Task: estimate the DD-r2SCANH result for MgCrO4 (magnesium chromate(VI)) (Cmcm).
Answer: excess of the least direct gap over the band gap by DD-r2SCANH 0.09 eV

Q: What does DD-r2SCANH with spin-orbit coupling give for KCuZrS3 (Cmcm)?
A: The excess of the least direct gap over the band gap by DD-r2SCANH is 0.03 eV.

Task: estimate the DD-r2SCANH with spin-orbit coupling result for Mg3ZnTe4 (I-42m).
Answer: excess of the least direct gap over the band gap by DD-r2SCANH 0.00 eV

Task: estimate the DD-r2SCANH result for zinc blende aluminium phosphide (F-43m).
Answer: excess of the least direct gap over the band gap by DD-r2SCANH 2.08 eV

Task: estimate the DD-r2SCANH with spin-orbit coupling result for ZnBeTe2 (P-4m2).
Answer: excess of the least direct gap over the band gap by DD-r2SCANH 0.32 eV

Q: What does DD-r2SCANH give for breyite (monocalcium silicate)?
A: The excess of the least direct gap over the band gap by DD-r2SCANH is 0.00 eV.

Q: What does DD-r2SCANH with spin-orbit coupling give for AgAl5S8 (F-43m)?
A: The excess of the least direct gap over the band gap by DD-r2SCANH is 0.01 eV.

Task: estimate the DD-r2SCANH with spin-orbit coupling result for Ca5(AsO4)3Cl (P63).
Answer: excess of the least direct gap over the band gap by DD-r2SCANH 0.00 eV

Q: What does DD-r2SCANH with spin-orbit coupling give for Sr4ZrO6 (R-3c)?
A: The excess of the least direct gap over the band gap by DD-r2SCANH is 0.05 eV.

Q: What does DD-r2SCANH with spin-orbit coupling give for ZrTiS6 (Pm)?
A: The excess of the least direct gap over the band gap by DD-r2SCANH is 0.02 eV.

Q: What does DD-r2SCANH with spin-orbit coupling give for LiSrP (P63/mmc)?
A: The excess of the least direct gap over the band gap by DD-r2SCANH is 0.11 eV.

Q: What does DD-r2SCANH with spin-orbit coupling give for BiInO3 (bismuth indate) (Pna21)?
A: The excess of the least direct gap over the band gap by DD-r2SCANH is 0.10 eV.

Task: estimate the DD-r2SCANH with spin-orbit coupling result for BaPb(BO3)2 (R-3).
Answer: excess of the least direct gap over the band gap by DD-r2SCANH 0.57 eV

Q: What does DD-r2SCANH with spin-orbit coupling give for Tl4V2O7 (thallium pyrovanadate) (P-3m1)?
A: The excess of the least direct gap over the band gap by DD-r2SCANH is 0.02 eV.

Q: What does DD-r2SCANH with spin-orbit coupling give for Ga3AlO6 (R-3)?
A: The excess of the least direct gap over the band gap by DD-r2SCANH is 0.30 eV.

Task: estimate the DD-r2SCANH with spin-orbit coupling result for InGaAl2O6 (Pna21).
Answer: excess of the least direct gap over the band gap by DD-r2SCANH 0.01 eV

Task: estimate the DD-r2SCANH with spin-orbit coupling result for AgGaGe2Se6 (Cc).
Answer: excess of the least direct gap over the band gap by DD-r2SCANH 0.03 eV

Q: What does DD-r2SCANH with spin-orbit coupling give for ZnBe2S3 (Cmc21)?
A: The excess of the least direct gap over the band gap by DD-r2SCANH is 0.13 eV.

Q: What does DD-r2SCANH with spin-orbit coupling give for elpasolite-type (NH4)2NaGaF6?
A: The excess of the least direct gap over the band gap by DD-r2SCANH is 0.00 eV.

Task: estimate the DD-r2SCANH with spin-orbit coupling result for SrZn2As2 (P-3m1).
Answer: excess of the least direct gap over the band gap by DD-r2SCANH 0.00 eV

Task: estimate the DD-r2SCANH with spin-orbit coupling result for AgAlTeSe (I212121).
Answer: excess of the least direct gap over the band gap by DD-r2SCANH 0.00 eV

Q: What does DD-r2SCANH with spin-orbit coupling give for HgZnS2 (I-42d)?
A: The excess of the least direct gap over the band gap by DD-r2SCANH is 0.00 eV.

Q: What does DD-r2SCANH with spin-orbit coupling give for Mg2Ga2Se3S2 (P-3m1)?
A: The excess of the least direct gap over the band gap by DD-r2SCANH is 0.00 eV.

Task: estimate the DD-r2SCANH with spin-orbit coupling result for Sc2GeO5 (C2/c).
Answer: excess of the least direct gap over the band gap by DD-r2SCANH 0.00 eV